- Na4O4Si (C2/c), start: r²SCAN: GW (G₀W₀@r2SCAN) computed band gap 6.55 eV
- F4PbSr (P4/nmm): r2SCAN+rVV10 cell volume per atom 16.5 Å3/atom
- O12Sc4Sn3 (P-1): DFT-r2SCAN enthalpy of formation -2.89 eV per atom
- nisbite (NiSb2): r2SCAN+rVV10 enthalpy of formation -0.21 eV per atom [lab value: formation enthalpy -74.1 kJ/mol (ε)]
- ErV2Ga4 (I4/mmm): DFT-r2SCAN (remark: 4f moments left out) magnetic moment per atom 0.00 μ_B/atom
- NbN/HfO2 (1.4 nm)/SiO2 (0.8 nm) stack with 3 N in the O plane, 4 Ti in the contact plane and 4 C in the second plane: our DFT code (r2SCAN) VGS(th) -0.262 V, EWF 3.94 eV
- (111)-oriented silicon with a mixed monolayer (⅓ OH, ⅔ I) under an applied strain of −1%: VASP (PBE) energy of grafting -0.493 eV per site, ionisation potential 4.89 eV
- 1:1:1 H/N/OH-terminated 3C-SiC(111) (C face, −0.5% strain): DFT-PBEsol energy of grafting 0.0655 eV per site
- ⅔ Sb + ⅓ As on Ge(111) at +0.7% strain: DFT-PBEsol (remark: counted from the hydrogen-terminated face) surface stress change 0.368 N/m
- dilute Hf in Cu (480 °C, +1.5 GPa): our DFT code (LDA) (remark: positive pressure is hydrostatic tension) barrier height of the exchange jump 0.305 eV, lattice relaxation volume of the solute 10.6 Å3, attempt frequency Γ0 3.88 THz, log base 10 of the solute diffusivity in square centimeters per second -13.50
- Na3O8ScV2 (C2/m): DFT-r2SCAN magnetic moment per atom 0.00 μ_B/atom
- Gd3GePt2Y2 (I-42m): DFT-r2SCAN magnetic moment per atom 0.00 μ_B/atom